rhombohedral Y2ReFe3 (R-3m) / DFT-r2SCAN / largest atom-resolved magnetic moment: 2.63 μ_B / μ_0M_s: 0.00 T / spin polarization ratio at the Fermi energy (absolute value): 0.00 % / energy of the lowest non-ferromagnetic order relative to the ferromagnetic state: -113 meV per magnetic atom
tetragonal CrNb12O10 (P4/mmm) / DFT-r2SCAN / density: 7.40 g/cc / formation energy ΔE_cp relative to the most competing phases: 45 meV per atom / E_coh: 6.63 eV atom⁻¹ / total density of states (TDOS) at E_F: 0.33 per eV per atom
rhombohedral V3Tc3MnRu (R3m), (11-20) facet / r2SCAN+rVV10 / vacuum work function: 4.80 eV
ZrTi2N4 (P4122) / DFT-r2SCAN / calculated smallest direct gap: 0.65 eV
monoclinic Ba3ZrO5 (P2/c) / DFT-r2SCAN / E_form: -3.23 eV atom⁻¹
orthorhombic YIn2N3 (Cmc2_1) / DFT-r2SCAN / E_form: -0.64 eV atom⁻¹
tetragonal YCo4Si2 (P4_2/mnm), (111) facet / DFT-r2SCAN / surface energy per unit area: 1.97 J m-2
LiMnP (R-3m) / DFT-r2SCAN / density: 3.15 g/cc / formation energy ΔE_cp relative to the most competing phases: 28 meV per atom / E_coh: 3.47 eV atom⁻¹; vs experiment: LiMnP (LiMnP type, P4/nmm): density 3.05 g/cm³ (measured density)
tetragonal Li2Al3AsS4 (I-4m2) / DFT-r2SCAN / E_form: -1.26 eV atom⁻¹
orthorhombic Th5Be3Si3 (Amm2) / DFT-r2SCAN / density: 8.77 g/cc / formation energy ΔE_cp relative to the most competing phases: 51 meV per atom / E_coh: 5.52 eV atom⁻¹ / total density of states (TDOS) at E_F: 0.50 per eV per atom
tetragonal Cu3GaTe4 (I-42m) / r2SCAN+rVV10 / density: 6.24 g/cc / formation energy ΔE_cp relative to the most competing phases: 5 meV per atom / E_coh: 3.37 eV atom⁻¹ / total density of states (TDOS) at E_F: 0.61 per eV per atom
orthorhombic Ca3La2As4 (Pnma), spin-unpolarized / DFT-r2SCAN / mean atomic volume: 28.8 Å³/atom